When a (1 1 0) slab of TiCo₂Mn [Fm3̄m, No. 225] (4.0 Å film) is calculated with DFT (LDA), the net magnetic moment is 0.9 μB/atom.

When a (1 1 0) slab of MnNiAl₂ [P4/mmm, No. 123] (5.9 Å film) is calculated with DFT (LDA), the net magnetic moment is 0.6 μB/atom.